Crystal & Space group & Case & Theory & Remark & ¹⁷⁷Hf isotropic hyperfine parameter a_iso [MHz] & ¹⁷⁷Hf anisotropic hyperfine parameter b (A∥ = a + 2b) [MHz] \\
\hline
HfO2 & No. 29 & N_O-N_O associate, charge -1, spin 1/2, on the O site with 3 Hf at a mean 2.10 Å and the O site with 4 Hf at a mean 2.18 Å, about C1 symmetry, nucleus: Hf with 2 N at 2.10 to 2.15 Å and 5 O at 2.12 to 2.21 Å, 2.1 Å from the atom with the most spin & PBEsol on HSE06 geometries & this charge is never the stable one; the electron may be partly the host's own; the isotropic part lacks core polarization & -25.3 & -0.26 \\